r²SCAN gives orthorhombic MgScInSi (#47) (cell parameters taken from MgScInAl) a ρ(300 K) of 21.4 μΩ cm.